{"compound": "In8Te3Se3S2", "space_group": "P3m1, No. 156", "system": "ε = +2.4% along [1-100], all other strain components zero", "method": "PBE+D3(BJ)", "strain energy [meV per atom]": 3.014, "σ_uniaxial (tensile > 0) [GPa]": 1.308}
{"compound": "PHF2", "space_group": "P212121", "system": "+1% biaxial strain in the (001) plane", "method": "PET-MAD-S 1.6+D3(BJ) (machine-learned potential)", "strain energy [meV per atom]": 0.194, "direction-averaged in-plane stress σip (positive for tension) [GPa]": 0.229}
{"compound": "HfZrSiGeO8", "space_group": "I-4m2, No. 119", "system": "-3% strain applied along the [110] axis", "method": "PET-OMat-S (machine-learned potential)", "strain energy [meV per atom]": 4.577, "σ_uniaxial (tensile > 0) [GPa]": -4.182}
{"compound": "rocksalt PbTe", "system": "+1.2% strain applied along the [001] axis", "method": "GFN1-xTB (tight binding)", "strain energy [meV per atom]": 4.207, "σ_uniaxial (tensile > 0) [GPa]": 3.609}
{"compound": "copper magnesium selenide (CuMgSe2)", "space_group": "R3m, No. 160", "system": "+2% strain applied along the [0001] axis", "method": "PET-OMat-S (machine-learned potential)", "strain energy [meV per atom]": 1.408, "σ_uniaxial (tensile > 0) [GPa]": 0.925}
{"compound": "Ga3AlP3As", "space_group": "R3m, No. 160", "system": "+3% biaxial strain parallel to (0001)", "method": "GFN1-xTB (tight binding)", "strain energy [meV per atom]": 16.96, "direction-averaged in-plane stress σip (positive for tension) [GPa]": 3.856}
{"compound": "cadmium zinc oxide (CdZn2O3)", "space_group": "Cm, No. 8", "system": "+0.75% strain applied along the [100] axis", "method": "PET-OMat-S (machine-learned potential)", "strain energy [meV per atom]": 0.205, "σ_uniaxial (tensile > 0) [GPa]": 0.643}
{"compound": "rocksalt CsCl", "space_group": "Fm-3m, No. 225", "system": "(001)-plane biaxial strain: +2%, cell clamped out of plane", "method": "PBEsol+SOC", "strain energy [meV per atom]": 3.121, "direction-averaged in-plane stress σip (positive for tension) [GPa]": 0.677}
{"compound": "hcp Ir", "system": "(11-20)-plane biaxial strain: +3%, cell clamped out of plane", "method": "GFN1-xTB (tight binding)", "strain energy [meV per atom]": 27.36, "direction-averaged in-plane stress σip (positive for tension) [GPa]": 8.366}
{"compound": "Ge2Si", "space_group": "C2/m", "system": "+0.5% biaxial strain in the (010) plane", "method": "Tersoff (force field)", "strain energy [meV per atom]": 0.627, "direction-averaged in-plane stress σip (positive for tension) [GPa]": 0.909}
{"compound": "lanthanum yttrium tantalum oxide (LaYTa2O8)", "space_group": "P2, No. 3", "system": "+1.6% strain applied along the [001] axis", "method": "SevenNet-l3i5+D3(BJ) (machine-learned potential)", "strain energy [meV per atom]": 1.894, "σ_uniaxial (tensile > 0) [GPa]": 2.945}
{"compound": "intermetallic LiAu2", "space_group": "P-3m1, No. 164", "system": "(0001)-plane biaxial strain: +3.6%, cell clamped out of plane", "method": "GGA-PBEsol", "remark": "doubtful", "strain energy [meV per atom]": 36.89}